Formula  Space group  Theory  Remark  Energy of formation [eV per atom]  measured
K6Ag2IBr3  C2  r2SCAN+D4  -  -1.26  -
CaScCu2Al2  P-3m1  HSE06  -  -0.36  -
cesium nitrate  R3m  PBEsol  -  -1.14  CsNO3 (P31): formation enthalpy -506 kJ/mol (298 K)
Mg2Sc3AlO8  R-3m  MACE-MPA-0 (machine-learned potential)  -  -3.31  -
Ir2P2TeS  P2_1  PET-OMat-S (machine-learned potential)  -  -0.55  -
AuRhS2  R-3m  PBEsol  -  -0.43  -
Fr2BaSrF6  Fm-3m  PET-MAD-S 1.6 (machine-learned potential)  -  -3.61  -
Pb3ZnSnTe5  R3m  HSE06  doubtful: it includes the strain energy of another functional's geometry  -0.36  -
MgCdSSe  Pmm2  WC  doubtful: it includes the strain energy of another functional's geometry  -0.96  -
Cd3HgSTe3  P3m1  r2SCAN+SOC  -  -0.50  -
CaP2O6  C2/m  RPA@r2SCAN  doubtful: it includes the strain energy of another functional's geometry  -2.48  CaP2O6 (amorphous): formation enthalpy -587 kcal/mol (298 K)
Ga3AlBSb5  Imm2  r2SCAN  -  -0.03  -
NbV2B6  P6/mmm  r2SCAN  -  -0.74  -
Hf5GeN8  R-3m  SevenNet-0 (machine-learned potential)  -  -1.38  -
vacancy-ordered double perovskite cesium tellurium iodide  -  PBEsol  -  -1.04  -
PtCuAl2  I-4m2  r2SCAN+rVV10  -  -0.63  -